Within rigid-ion Morse (force field), orthorhombic Ba₃Sn₂O₇ (barium tin oxide) in Cmmm, #65 is found to have a lowest Γ-point phonon frequency excluding acoustic modes (imaginary reported as negative) of 34.16 cm-1.

trigonal MgZrTeO₆ in P312, #149 was studied in DFT-HSE06, where its lowest Γ-point phonon frequency excluding acoustic modes (imaginary reported as negative) equals 60.16 cm-1.

Within DFT-r2SCAN, rhombohedral Cd₃Zn₂S₄Te in R3m, #160 is found to have a lowest Γ-point phonon frequency excluding acoustic modes (imaginary reported as negative) of 28.20 cm-1.

Within DFT-r2SCAN, trigonal Mg₂CdZn₃O₆ (magnesium cadmium zinc oxide) in P3m1, #156 (+1.6% biaxial strain in (101̄0), no Poisson relaxation) is found to have a lowest Γ-point phonon frequency excluding acoustic modes (imaginary reported as negative) of 57.30 cm-1, a mean electronic dielectric constant ε∞ of 4.334 and a long-wavelength index of refraction (isotropic average) of 2.082.

Within PET-OMAD-S (machine-learned potential), Al5N2P3 in R3m (-2.4% uniaxial strain along [11-20]) is found to have a lowest Γ-point phonon frequency excluding acoustic modes (imaginary reported as negative) of 64.99 cm-1.

Within PET-OMAD-S (machine-learned potential), tetragonal Ag₂HgSbTe₄ in I4̄2m, #121 is found to have a lowest Γ-point phonon frequency excluding acoustic modes (imaginary reported as negative) of 21.28 cm-1.

Within MACE-MPA-0 (machine-learned potential), rhombohedral Sr-Ag-Cu compound SrAgCu₂ in R3̄m, #166 is found to have a lowest Γ-point phonon frequency excluding acoustic modes (imaginary reported as negative) of 57.30 cm-1.

1T-ZrTe₂ in P3̄m1, #164 (uniaxial strain ε = +1% along [112̄0]) was studied in rVV10, where its lowest Γ-point phonon frequency excluding acoustic modes (imaginary reported as negative) equals 96.60 cm-1.

Within DFT-r2SCAN, tetragonal Nb-Pd compound Nb₂Pd in I4/mcm, #140 (biaxial ε∥ = -0.8%, (001) plane) is found to have a lowest Γ-point phonon frequency excluding acoustic modes (imaginary reported as negative) of 77.89 cm-1.

tetragonal LaRuIrB₂ (lanthanum ruthenium iridium boride) in I4̄m2, #119 was studied in PET-OMat-S (machine-learned potential), where its lowest Γ-point phonon frequency excluding acoustic modes (imaginary reported as negative) equals 88.42 cm-1.

orthorhombic ZrVNb₂N₄ (zirconium vanadium niobium nitride) in Pmm2, #25 was studied in DFT-PBEsol, where its lowest Γ-point phonon frequency excluding acoustic modes (imaginary reported as negative) equals 164.3 cm-1, its λ equals 0.526 and its electronic MFP λe (T = 300 K) equals 3.641 nm.

monoclinic Sc₆Bi₃TeSe₂ in C2/m, #12 was studied in SevenNet-0 (machine-learned potential), where its lowest Γ-point phonon frequency excluding acoustic modes (imaginary reported as negative) equals 20.21 cm-1.

rhombohedral As₄Te₃ in R3̄m, #166 was studied in DFT-PBEsol, where its lowest Γ-point phonon frequency excluding acoustic modes (imaginary reported as negative) equals 48.59 cm-1.

orthorhombic Cs₂HgI (cesium mercury iodide) in Cmcm, #63 was studied in DFT (LDA), where its lowest Γ-point phonon frequency excluding acoustic modes (imaginary reported as negative) equals 11.72 cm-1.

orthorhombic BaTiF₆ (barium titanium fluoride) in Cmme, #67 (using the BaZrF₆ cell parameters) was studied in DFT-r2SCAN, where its lowest Γ-point phonon frequency excluding acoustic modes (imaginary reported as negative) equals -179.2 cm-1.

Within r²SCAN+D3(BJ)-ATM, orthorhombic InTaO₄ (indium tantalum oxide) in Cmmm, #65 is found to have a lowest Γ-point phonon frequency excluding acoustic modes (imaginary reported as negative) of 29.06 cm-1, a mean electronic dielectric constant ε∞ of 4.586 and a long-wavelength index of refraction (isotropic average) of 2.142.